First-principles data

H3PO4-mediated Si–O bond scission in aqueous Si(OH)3-OGa(OH)2(H2O) (a molecular model of gallium silicate), 3 added explicit waters, c(etchant) = 1 mol/L, along the associative path / PBE0-D3(BJ)/SMD//B3LYP-D4 (remark: this method missed its lab check; includes the metal's uptake of water; the metal may hold too few waters; forms with a further bridge, which can be much lower, were left out) / Gibbs energy of the reactant complex relative to the separated reactants (25 °C): -20.7 kJ/mol / Gibbs energy of the first transition state relative to the separated reactants (Si-O forms and 2 H transfers, 25 °C): 37.9 kJ/mol / Gibbs energy of the intermediate relative to the separated reactants (adduct, 25 °C): 24.4 kJ/mol / Gibbs energy of the product complex relative to the separated reactants (25 °C): -17.0 kJ/mol
amorphous Al2O3 with 7.2 OH per nm², reaction O-H* + Hf(NMe2)4 → O-Hf(NMe2)3* + HNMe2 (Hf(NMe2)4 = tetrakis(dimethylamido)hafnium) at a full inhibitor layer of bis(dimethylamino)dimethylsilane (bound by SiMe2(NMe2)2 + H* → SiC4H12N* + C2H7N; 1.8 per nm²), less one molecule per cell,, 1.11 nm² cell / r2SCAN+rVV10 (remark: one patch of a glass that a learned potential made; the slab has a lower form) / Bader charge of the reacting O atom at the transition state: -1.48 e / Bader charge of the reacting H atom at the transition state: 0.59 e / Bader charge of the reacting Hf atom at the transition state: 2.50 e / Bader charge of the reacting N atom at the transition state: -1.25 e
Ge-doped monoclinic Hf0.5Zr0.5O2 (P21/c) with 6.25% of cation sites substituted, Hf15Zr15Ge2O64 SQS supercell, one configuration, matched to the polar phase's (001) plane at 0% biaxial strain, own lowest-energy orientation / r2SCAN (remark: not checked against measurements) / mean static permittivity (at fixed strain): 19.5 / static permittivity normal to the film (at fixed strain, with its long axis along the film's normal and its twofold axis in the film's plane): 16.5 / mean optical permittivity: 4.71 / lowest principal static permittivity (at fixed strain): 16.5 / middle principal static permittivity (at fixed strain): 20.9 / highest principal static permittivity (at fixed strain): 21.2
clean Cu2O(111) slab, ligand transfer O* + NbF5 → O-NbF4* + F*, which hands F to a top Cu atom (originally bonded to 1 O), surface unit cell of 1.24 nm² / rev-vdW-DF2//r2SCAN+rVV10 (remark: not checked against measurements) / reaction energy (from the separated reactants to the product): -0.72 eV